## ZnAg2TiS4 (I-4)
DFT-r2SCAN results
calculated E_g (direct): 1.728 eV

## ScZrRuAu (No. 99)
HSE12 results
density of states within about 0.2 eV of the Fermi energy: 0.420 states/eV per atom

## Co₂HfSi₂ (No. 139), biaxially strained by +2% in the (110) plane
HISS results
remark: without LO-TO splitting
maximum zone-center phonon frequency (no LO-TO splitting): 503 cm⁻¹

## MgYScHfO₆ (No. 146), biaxially strained by -2.4% in the (0001) plane
DFT-r2SCAN results
static relative permittivity: 14.8

## rutile MgF₂, Pnnm starting model
DFT-r2SCAN results
ρ_calc: 3.215 g cm⁻³
average nearest-neighbor distance: 1.972 Å
a-axis lattice constant: 4.605 Å
lattice parameter c: 3.035 Å
shortest distance between magnesium and a neighbouring atom: 1.972 Å
lab value: density 3.177 g/cm³ (sellaite, X-ray), a = 4.64, c = 3.06 Å (rutile)

## Sr₂TiGeO₆ (No. 225)
rigid-ion Morse (force field) results
longitudinal wave speed c_L in a polycrystal: 7.579 km s⁻¹
polycrystalline transverse sound velocity: 4.290 km s⁻¹
Θ_D (elastic): 626.8 K

## LiNbO3-type ZnTiO₃, [11̄00] axis strained uniaxially by -0.8%
DFT-PBEsol results
total energy per atom referenced to zero strain: 0.459 meV/atom
uniaxial stress (tension positive): -1.810 GPa

## ZnIn₂SiN₄ (No. 121)
r2SCAN+D3(BJ) results
lowest zone-centre optic mode frequency (negative when imaginary): 146.4 cm⁻¹
one-third of the trace of the high-frequency dielectric tensor: 5.959
direction-averaged n(0): 2.441

## As₂S₂Se (No. 166)
PET-OMat-S+D3(BJ) (machine-learned potential) results
polycrystalline shear modulus in the Voigt-Reuss-Hill approximation: 17.74 GPa
E_VRH: 44.92 GPa
single-crystal elastic constant C11: 81.02 GPa
single-crystal elastic constant C12: 32.52 GPa
single-crystal elastic constant C13: 17.61 GPa
single-crystal elastic constant C33: 31.00 GPa

## Sr₂Mn₃As₂O₂ (No. 119)
vdW-DF results
net magnetization: 0.50 μB per atom

## MgIr₃ (No. 44), at 12 GPa
optPBE-vdW results
density of states within about 0.2 eV of the Fermi energy: 0.464 states/eV per atom
average Fermi velocity: 5.654 10⁵ m/s

## BaPtInSn2 (Imm2), -0.8% biaxial strain in the (001) plane
DFT-PBEsol results
density of states within about 0.2 eV of the Fermi energy: 0.395 states/eV per atom
total energy per atom referenced to zero strain: 0.996 meV/atom
average in-plane stress (tensile positive): -0.742 GPa